clean (100)-oriented TiN surface, reaction [C6H6N]* + Ru(acac)2(CO)2 → [C6H6N]Ru(acac)2(CO)* + CO (Ru(acac)2(CO)2 = bis(acetylacetonato)dicarbonylruthenium) at a full inhibitor layer of aniline (bound by aniline → C6H6N* + ½ H2; 4.5 per nm²), less one molecule per cell,, cell footprint 1.78 nm² by rev-vdW-DF2//r2SCAN+rVV10 (remark: not checked against measurements) => transition-state energy (relative to the separated reactants) 2.30 eV, activation barrier (from the adsorbed state) 2.94 eV, reaction energy (from the separated reactants to the adsorbed products) 1.71 eV, reaction energy (from the separated reactants to the separated products) 1.73 eV
a-HfO<sub>2</sub> (6.7 OH/nm²) bearing O-Ru(EtCp)* formed by O-H* + Ru(EtCp)(dmpd) → O-Ru(EtCp)* + Hdmpd, reaction Ru(EtCp)* + H2 → RuH* + EtCpH, cell footprint 1.19 nm² by rev-vdW-DF2//r2SCAN+rVV10 (remark: not checked against measurements; from a constrained structure, not a true saddle; one patch of a glass that a learned potential made; the reference surface relaxed to a lower form) => activation barrier (from the adsorbed state) 0.68 eV, transition-state energy (relative to the separated reactants) 0.50 eV